[collision-limit rate theory on PW6B95-D3(BJ)//ωB97X-D3(BJ)] gas-phase protolysis Co(tmeda)Cl2 + H2O2 → Co(tmeda)(OOH)Cl + HCl, tmeda: tetramethylethylenediamine (remark: the same calculation in ωB97M-V missed its lab check on rates; no saddle was found, and the real rate may be far lower): log10 of an upper bound on the rate constant in cm³ molecule⁻¹ s⁻¹ (100 °C, high-pressure limit) = -19.9, log10 of an upper bound on the rate constant in cm³ molecule⁻¹ s⁻¹ (200 °C, high-pressure limit) = -17.7, log10 of an upper bound on the rate constant in cm³ molecule⁻¹ s⁻¹ (300 °C, high-pressure limit) = -16.3, log10 of an upper bound on the rate constant in cm³ molecule⁻¹ s⁻¹ (400 °C, high-pressure limit) = -15.3